Relaxed structures from a DFT study of the aqueous cleavage of the Al-O bond of [Al(OH)3-OSi(OH)3]⁻ (a cluster model of a silicate of Al) by OH⁻; 3 further explicit waters, hydrolysis

They can include metastable forms and fragments. Learned potentials proposed many of the starting structures.

The products' complex (1 Al, 13 H, 11 O and 1 Si atoms, charge -2, singlet), relaxed in B3LYP-D4 in a continuum of water:
26
pbc="F F F"
O -1.331 0.754 0.99
Si -1.336 -0.826 1.207
O -1.568 -1.686 -0.188
O -2.575 -1.311 2.208
O 0.031 -1.403 1.938
Al 2.037 -0.795 -1.327
O 2.201 -1.323 0.357
O 0.57 -1.663 -1.813
O 1.783 0.96 -1.409
O -3.37 2.112 1.949
O -0.955 1.558 -1.567
O 1.086 1.955 1.125
O 3.443 -1.13 -2.332
H 3.732 -2.05 -2.398
H -0.794 -1.687 -0.816
H -3.167 -0.603 2.501
H 0.257 -1.505 -2.714
H 0.188 1.526 1.152
H 2.393 1.484 -1.944
H 2.919 -0.917 0.862
H 0.011 1.387 -1.628
H -1.167 1.262 -0.641
H 1.432 1.666 0.252
H -2.594 1.599 1.564
H 0.854 -1.378 1.376
H -4.077 2.015 1.296
